DFT results

chromium disilicide in I4/mmm by PBEsol (remark: doubtful: it includes the strain energy of another functional's geometry) => formation energy -0.47 eV per atom [expt.: CrSi2 (P6222): formation enthalpy -23.1 kcal/mol, or -0.334 eV/atom (298 K)]